[r2SCAN+rVV10] GaSiAsSe in P3m1: in-plane (ab) electron effective mass = 0.42 mₑ, m_e* along c = 0.34 mₑ